According to DFT-LDA, triclinic NiCoPd2Sb8 (space group P-1, triclinic) (remark: doubtful: it includes the strain energy of another functional's geometry) has an energy of mixing from PdNiSb4 and PdCoSb4 in the P21/c structure of -0.950 meV/atom.